Calculated properties

AuBi2 (No. 205)
functional: r2SCAN+rVV10
optical reflectivity R at 450 nm: 68 %
optical reflectivity R at 550 nm: 65 %
optical reflectivity R at 633 nm: 70 %
optical reflectivity R at 650 nm: 71 %

Mg3Cu4 (I4/mmm)
functional: DFT (r2SCAN)
optical reflectivity R at 450 nm: 73 %
optical reflectivity R at 550 nm: 69 %
optical reflectivity R at 633 nm: 66 %
optical reflectivity R at 650 nm: 65 %